[hybrid DFT (HSE06)] Si_Se in free-standing monolayer 1T-SnSe₂ (remark: the same atoms are lower as another defect; such sites, shapes and spins missed their lab check): total spin magnetization for charge state +2 = 0.0 Bohr magnetons, nearest-neighbour Si–Se distance in charge state +2 = 2.33 Å, Bader charge of Si for the defect in charge state +2 = 0.92 e, total spin magnetization for charge state +1 = 1 Bohr magnetons, nearest-neighbour Si–Se distance in charge state +1 = 2.33 Å, Bader charge of Si for the defect in charge state +1 = 0.91 e
[HSE06//r2SCAN+rVV10] hydroxylated MgO(111) surface (13.1 bridging OH per nm²) after substitution of 6.6 OH per nm² with F, surface area of 0.92 nm² per cell: vacuum level offset between the modified and unmodified surfaces (modified minus unmodified), referenced to the bulk-like region of the slab = 1.93 eV